First-principles data

| compound | space group | theory | formation enthalpy [eV atom⁻¹] |
|---|---|---|---|
| PbMg2SiPAs3 | P1 | SevenNet-0 (machine-learned potential) | -0.21 |